low-density amorphous structure of InGaZnO₄ at 5.24 grams per cubic centimetre, Zn atom (bonded to 3 O; 3.05 Å from the defect) at an O vacancy (charge +2; the missing O was bonded to 1 Ga and 2 Zn; nearest metals Zn at 2.1 Å, Zn at 3.1 Å, Zn at 3.3 Å, Zn at 3.4 Å and In at 3.4 Å)
functional: HSE06 on r2SCAN geometries
remark: such values missed their lab check; a learned potential made the glass; includes a lasting rearrangement of the glass
quadrupole coupling C_Q of ⁶⁷Zn: -54.2 MHz